DFT results

Compound; Case; Method; Remark; Harmonic wavenumber shift Δν for double ¹⁵N-for-¹⁴N substitution of the defect's two nitrogen atoms [cm^-1]
wurtzite GaN; nitrogen–nitrogen defect pair (N(i)–N(i)), charge +1, C1 symmetry, local vibrational mode: the 7th highest of 7, in a phonon gap; r2SCAN meta-GGA; its lab check passed, but had no case like this; -3.7